With r2SCAN+rVV10 with HSE06 band edges, we obtain for P-3m1 MgO2H2(0001) on F-43m GaN(110), fit 3 a valence offset (film less substrate) of -2.05 eV and a conduction offset (film less substrate) of 1.49 eV.

With r2SCAN+rVV10 with HSE06 band edges, we obtain for a GaP(110)/CdP2(110) stack, coincidence cell 3 a valence offset (film less substrate) of 0.575 eV and a conduction offset (film less substrate) of 0.670 eV.

Calculations on a BaF2(111)/Cs2SnCl6(111) stack with r2SCAN+rVV10 with HSE06 band edges yield a valence offset (film less substrate) of -1.31 eV and a conduction offset (film less substrate) of 3.61 eV.

Calculations on Fm-3m Li2Te(111) on Fm-3m Na2Te(111) with r2SCAN+rVV10 with HSE06 band edges yield a valence offset (film less substrate) of -0.0414 eV and a conduction offset (film less substrate) of 0.159 eV.

With r2SCAN+rVV10 with HSE06 band edges, we obtain for a Sc2O2S(0001)/rhombohedral Al2O3(0001) stack a valence offset (film less substrate) of 0.875 eV and a conduction offset (film less substrate) of -4.08 eV.

Calculations on P63mc ZnS(10-10) [4H polytype] on P2/c InTaO4(11-1) with r2SCAN+rVV10 with HSE06 band edges yield a valence offset (film less substrate) of 2.03 eV and a conduction offset (film less substrate) of 0.112 eV.

Calculations on a BaSnO3(100)/BaZrO3(110) stack, coincidence cell 3 with r2SCAN+rVV10 with HSE06 band edges yield a valence offset (film less substrate) of -0.241 eV and a conduction offset (film less substrate) of -2.34 eV.

Calculations on I-42d ZnSiAs2(110) on F-43m GaN(110) with r2SCAN+rVV10 with HSE06 band edges yield a valence offset (film less substrate) of 1.49 eV and a conduction offset (film less substrate) of 0.176 eV.

Calculations on P42/mnm SnO2(100) on P-3m1 SnS2(0001), fit 2 with r2SCAN+rVV10 with HSE06 band edges yield a valence offset (film less substrate) of -1.77 eV and a conduction offset (film less substrate) of -1.20 eV.

Calculations on a GaSb(110)/cubic GeTe(110) stack with r2SCAN+rVV10 with HSE06 band edges yield a valence offset (film less substrate) of 0.0237 eV and a conduction offset (film less substrate) of 0.357 eV.

With r2SCAN+rVV10 with HSE06 band edges, we obtain for an InPO4(011)/Si3Ge(110) [diamond structure (100)] stack a valence offset (film less substrate) of -3.56 eV and a conduction offset (film less substrate) of 0.146 eV.

Calculations on a MgF2(100)/Lu2SiO5(20-1) stack, coincidence cell 2 with r2SCAN+rVV10 with HSE06 band edges yield a valence offset (film less substrate) of -3.25 eV and a conduction offset (film less substrate) of -0.131 eV.

With r2SCAN+rVV10 with HSE06 band edges, we obtain for a NaBr(100)/Cu2HgSiTe4(001) stack a valence offset (film less substrate) of -2.72 eV and a conduction offset (film less substrate) of 1.93 eV.

Calculations on Fm-3m LiCl(100) on Pnma ScAlO3(001) with r2SCAN+rVV10 with HSE06 band edges yield a valence offset (film less substrate) of -0.547 eV and a conduction offset (film less substrate) of 0.811 eV.

Calculations on a Xe(100)/Bi12GeO20(100) stack with r2SCAN+rVV10 with HSE06 band edges yield a valence offset (film less substrate) of -1.47 eV and a conduction offset (film less substrate) of 2.12 eV.

Calculations on a ZnF2(110)/PtO2(110) stack with r2SCAN+rVV10 with HSE06 band edges yield a valence offset (film less substrate) of -2.43 eV and a conduction offset (film less substrate) of 1.61 eV.

With r2SCAN+rVV10 with HSE06 band edges, we obtain for a Ta2O5(100)/Te2SO7(110) stack a valence offset (film less substrate) of -0.802 eV and a conduction offset (film less substrate) of -0.941 eV.

Calculations on a rhombohedral Al2O3(0001)/Bi2Se3(0001) stack with r2SCAN+rVV10 with HSE06 band edges yield a valence offset (film less substrate) of -1.49 eV and a conduction offset (film less substrate) of 6.48 eV.

With r2SCAN+rVV10 with HSE06 band edges, we obtain for a rhombohedral Al2O3(01-12)/YAlO3(110) stack a valence offset (film less substrate) of 0.599 eV and a conduction offset (film less substrate) of 1.44 eV.

Calculations on Fm-3m SrO(100) on P-3m1 MgCl2(0001) with r2SCAN+rVV10 with HSE06 band edges yield a valence offset (film less substrate) of 4.22 eV and a conduction offset (film less substrate) of 2.00 eV.

Calculations on an AlInAs2(100) [zincblende (110)]/FeGa3(001) stack with r2SCAN+rVV10 with HSE06 band edges yield a valence offset (film less substrate) of -0.375 eV and a conduction offset (film less substrate) of 0.102 eV.

Calculations on a CdTe(110)/CuInTe2(110) stack with r2SCAN+rVV10 with HSE06 band edges yield a valence offset (film less substrate) of -0.411 eV and a conduction offset (film less substrate) of 0.0487 eV.

Calculations on a BaF2(111)/RbSmSe2(0001) stack with r2SCAN+rVV10 with HSE06 band edges (remark: 4f levels left out) yield a valence offset (film less substrate) of -6.07 eV and a conduction offset (film less substrate) of 0.251 eV.

With r2SCAN+rVV10 with HSE06 band edges, we obtain for a 4H SiC(0001)A/BP(111)B stack a valence offset (film less substrate) of -1.97 eV and a conduction offset (film less substrate) of -0.775 eV.

Calculations on a BiGaO3(001)/tetragonal ZrO2(100) stack with r2SCAN+rVV10 with HSE06 band edges yield a valence offset (film less substrate) of 0.497 eV and a conduction offset (film less substrate) of -2.25 eV.

Calculations on Pnma YF3(101) on R-3m KLuS2(0001) with r2SCAN+rVV10 with HSE06 band edges yield a valence offset (film less substrate) of -7.47 eV and a conduction offset (film less substrate) of -0.439 eV.

With r2SCAN+rVV10 with HSE06 band edges, we obtain for a CaF2(110)/Lu2WO6(001) stack a valence offset (film less substrate) of -2.34 eV and a conduction offset (film less substrate) of 2.41 eV.

With r2SCAN+rVV10 with HSE06 band edges, we obtain for a BeO(10-10)/RbNdS2(10-14) stack, coincidence cell 2 (remark: 4f levels left out) a valence offset (film less substrate) of -2.39 eV and a conduction offset (film less substrate) of 4.13 eV.

Calculations on an InF3(01-12)/ZnSnF6(01-12) stack with r2SCAN+rVV10 with HSE06 band edges yield a valence offset (film less substrate) of -0.449 eV and a conduction offset (film less substrate) of -0.337 eV.

With r2SCAN+rVV10 with HSE06 band edges, we obtain for a CaF2(111)/LaNbO4(110) stack, coincidence cell 2 a valence offset (film less substrate) of -3.04 eV and a conduction offset (film less substrate) of 1.19 eV.

Calculations on a SrO(100)/Sr4As2O(001) stack with r2SCAN+rVV10 with HSE06 band edges yield a valence offset (film less substrate) of -2.26 eV and a conduction offset (film less substrate) of 0.763 eV.

Calculations on a Rb2SnCl6(110)/BaSnO3(110) stack with r2SCAN+rVV10 with HSE06 band edges yield a valence offset (film less substrate) of -1.12 eV and a conduction offset (film less substrate) of 0.0697 eV.